Simulation summary

CoCp2 adsorbed on Al/Co-terminated CoAl(110) by detailed balance with unit sticking on rev-vdW-DF2 (remark: this method missed its lab check on binding energies; the program warned about an electronic state) => log10 k_des (s⁻¹) at 200 °C 4.2, log10 k_des (s⁻¹) at 300 °C 6.7, log10 k_des (s⁻¹) at 400 °C 8.4
the reaction Ru(CH2CHCH2)2(cod)(g) + 28 H2O(g) → Ru(s) + 14 CO2(g) + 39 H2(g), cod: 1,5-cyclooctadiene by CCSD(T) with measured sublimation enthalpies => 298 K reaction enthalpy 11.82 eV
H/Si(100)-(2×1) with H-Si-Si-H dimers, etch step (*Si)2(*SiH)SiH + HCl(g) → (*Si)(*SiH)SiHCl + *SiH (HCl breaking the Si-Si back bond; biaxially strained by -2%), 1.14 nm² cell by r²SCAN+rVV10 => change in perpendicular dipole moment per cell from the starting surface to the end of the step (positive towards the vacuum, any evolved gas removed) -0.14 e Å
Mg-substituted ZnO in the rocksalt structure (Mg cation-site fraction 4.17%), stress-free, one quasi-random Zn46Mg2O48 cell by HSE06 on r²SCAN+rVV10 geometries (remark: this method missed its lab check) => calculated band gap Eg (counting any defect levels) 2.9 eV
bare Cu(111), reaction HCOOH → O2CH* + H* (by O-H scission), 0.88 nm² cell by RPBE//r²SCAN+rVV10 (remark: not checked against measurements) => adsorbed-product state energy with respect to the isolated reactants 0.05 eV
interstitial H at the (211) twin boundary in C11b MoSi2, one solute atom per 0.85 nm² by r2SCAN (remark: not checked against measurements) => Rice-Wang strengthening energy per solute atom (positive = strengthening, negative = embrittling), solute left at its as-cleaved site -1.02 eV, change in the Griffith work of interfacial separation due to the solute (solute left at the site where cleavage finds it) -0.19 J/m², free-surface segregation energy from an interstitial site in bulk MoSi2 (negative if bound), solute left where the cleavage finds it -1.74 eV
hydroxylated bixbyite In2O3(111), with 3.4 bridging OH per nm², reaction O-H* + MoO2Cl2 → O-MoO2Cl* + HCl (first ligand exchange), 1.78 nm² cell by RPBE//r²SCAN+rVV10 (remark: r2SCAN+rVV10 missed its lab check on barriers) => saddle-point energy relative to the separated reactants 0.26 eV, reverse reaction barrier relative to the adsorbed product state 0.37 eV
bond scission in adsorbed NHNH to give 2 NH* on Mo(321) by harmonic transition-state theory on r²SCAN+rVV10//rev-vdW-DF2 (remark: the same calculation in rev-vdW-DF2 missed its lab check on barriers) => log10 k_fwd (s⁻¹) at 200 °C 11.5, log10 k_fwd (s⁻¹) at 300 °C 11.8, log10 k_fwd (s⁻¹) at 400 °C 12.1, log10 of the backward rate constant in site⁻¹ s⁻¹ at 300 °C and unit coverages -11.7, log10 of the reactive uptake coefficient per gas-surface collision at T = 300 °C 0.0